* NaCeSe2 (sodium cerium selenide) (space group R-3m), neutral vacancy on the Na sublattice, cell size N_atoms = 28: DFT (r2SCAN) total spin magnetic moment of the cell 6.001 μB, largest on-site spin moment 0.903 μB
* ZnSe (zinc selenide) (space group R3m), (11-20) facet, 8.0 Å thick film: DFT (LDA) electron affinity (EA) 3.90 eV; vs expt.: ZnSe (cubic, F-43m): electron affinity = 4.09 eV
* CaBi2O4 (calcium bismuth oxide) (space group R-3m): mBEEF (remark: doubtful: it includes the strain energy of another functional's geometry) formation energy from the elements -1.83 eV atom⁻¹
* Fe5Si3 (iron silicide) (space group P63/mcm): DFT (r2SCAN) (remark: doubtful) total spin magnetic moment of the cell 37.63 μB
* GeMn2S4 (space group I41/amd): PBEsol+DMFT max. long-lived d moment (PM state) 2.652 μB, maximum instantaneous local moment of a d shell 3.023 μB
* Ti-Rh compound Ti2Rh3, (001)-oriented slab, ~8 Å thick, outermost Rh replaced by Ni: DFT (r2SCAN) density of states within about 0.2 eV of the Fermi energy 1.132 states/eV per atom
* O7Rb2Se2 (space group C2/c), Cl-on-O substitution (site 1 of 4), 1/28 substitution: DSH theoretical widest gap in the density of states around EF 5.435 eV, theoretical ε(lowest unoccupied) − ε(highest occupied) 5.435 eV, total spin magnetic moment of the cell 1 μB, largest on-site spin moment 0.262 μB
* Ga4P3Sb (space group I-42m), (100) surface, 11.2 Å film: rev-vdW-DF2 theoretical lowest direct band-gap energy E_dir 0.423 eV